DFT results

Crystal & Space group & Case & Functional & MLIP energy barrier for sodium migration via the vacancy mechanism [eV] & Na vacancy migration barrier for 3D diffusion (machine-learning potential) [eV] \\
\hline
sodium cuprate(III) & Cmcm & ion: Na, by: vacancy & the learned potential PET-MAD (on structures that it relaxed and DFT didn't) & 0.02 & 2.32 \\